Formula	Symmetry	System	Method	Result
RuCo2NiAl2	P3m1	at 5 GPa	r2SCAN meta-GGA	D(E) averaged from about 0.2 eV below to about 0.2 eV above EF 0.570 states/eV per atom; near-EF spin polarization -35.77 %; maximum spin magnetic moment on a single atom 1.188 Bohr magnetons
ordered Ge0.875Si0.125	P-43m, #215	-	MACE-MPA-0 (machine-learned potential)	Vickers hardness (empirical model) 6.528 GPa; aggregate compressional wave velocity VP 5.226 km/s; transverse elastic wave velocity in the polycrystal 2.981 km/s; elastic-constant Debye temperature TD 347.4 K